DFT results

At the r2SCAN+D3(BJ) level, a neutral C interstitial in trigonal Te [P3221] (27-atom cell, from the pure elements) (remark: doubtful) shows an energy of formation of 4.1 eV.

At the GGA-PBEsol level, a neutral silicon vacancy defect (7-fold site) in FePdSi4 [R-3m, No. 166] (24-atom supercell, elemental reference states) shows an energy of formation of 1.5 eV.

According to MACE-MPA-0 (machine-learned potential), the neutral scandium self-interstitial in cubic O3Sc2 (scandium-rich, 40 atoms/cell) has an energy of formation of 2.0 eV.

At the r2SCAN+D3(BJ) level, a neutral hydrogen interstitial defect in C7Mo2W5 [Cm, No. 8] (42-atom supercell, elemental reference states) (remark: doubtful: it includes the strain energy of another functional's geometry) shows an energy of formation of 0.5 eV.

At the vdW-DF2 level, a neutral La vacancy (site 1 of 3) in La3YO6 [P3m1] (40-atom cell, from the pure elements) (remark: doubtful: it includes the strain energy of another functional's geometry) shows an energy of formation of 12.6 eV.

According to GGA-PBE, a neutral zirconium vacancy defect (site 2 of 2) in ordered Hf0.25Zr0.75O2 [I-42m, No. 121] (24-atom supercell, elemental reference states) (remark: doubtful: it includes the strain energy of another functional's geometry) has an energy of formation of 16.4 eV.

At the r²SCAN level, a neutral carbon vacancy defect (site 1 of 3) in C3GeSi3Sn [P3m1, No. 156] (32-atom supercell, elemental reference states) shows an energy of formation of 2.7 eV.

At the GGA-PBE level, a neutral antimony vacancy defect (3-fold site) in a sheet of SSb2Te2 (35-atom supercell, elemental reference states) (remark: doubtful: it includes the strain energy of another functional's geometry) shows an energy of formation of 1.2 eV.

According to PBE+D3, a neutral P vacancy in In2Al2As3P [Fmm2] (40-atom cell, from the pure elements) (remark: doubtful: it includes the strain energy of another functional's geometry) has an energy of formation of 3.2 eV.

According to DFT-LDA, a neutral aluminum vacancy defect (site 1 of 4) in Al4TaTi [Amm2, No. 38] (36-atom supercell, elemental reference states) has an energy of formation of 1.7 eV.

At the PBE+D3(BJ) level, a neutral S vacancy (next to 4 In) in rhombohedral ZnIn2S4 [R3m] (28-atom cell, from the pure elements) shows an energy of formation of 1.6 eV.

At the MACE-MPA-0 (machine-learned potential) level, a neutral gallium vacancy defect in ordered In0.75Ga0.25As0.5Sb0.5 [R3m, No. 160] (32-atom supercell, elemental reference states) shows an energy of formation of 1.4 eV.